Computed values

At the HSE level, Co(NH3)2Cl2 (space group C2/m, No. 12) shows a computed electronic band gap of 4.43 eV. According to r²SCAN, Li7Nb8O24 (space group P1) has a n(Nb 4d) per atom summed over filled states of 2.5, a centre of gravity of the occupied Nb 4d states with respect to the top of the valence band of -3.35 eV, a n(O 2p) per atom summed over filled states of 4.9 and a centre of gravity of the occupied O 2p states with respect to the top of the valence band of -1.95 eV. According to r²SCAN, Ba2ZnGa4Si3 (space group P-4m2, No. 115) has an E_f of -0.33 eV/atom. At the r2SCAN shifted to the HSE06 gap level, BaPd2F8 (space group C2/m) shows a long-wavelength limit of the optical refractive index n_∞ of 1.86, an optical permittivity ε_opt of 3.47, a refractive index at a wavelength of 589 nm of 2.00, a static electronic birefringence of 0.449, a refractive-index anisotropy at 589 nm of 0.710 and a lowest photon energy with direct absorption coefficient α_dir ≥ 1 μm⁻¹ of 3.31 eV.